Computed values

Formula, Functional, Closest Si(ads)–W(surf) contact [angstrom], Closest H(ads)–W(surf) contact [angstrom], Length of the C–H bond in the adsorbed state [angstrom], Length of the C–Si bond in the adsorbed state [angstrom], Maximum Si-H bond length within the adsorbate [angstrom]
SiH2CH3 adsorbed on W(110), rev-vdW-DF2, 2.51, 1.83, 1.10, 1.88, 1.78